Simulation summary

formula	symmetry	functional	ΔHf [eV atom⁻¹]
ordered Mg₀.₇₅Zn₀.₂₅Te	I4̄2m	DFT-PBEsol	-0.71
LiFeF6	R-3	RPA@r²SCAN	-2.05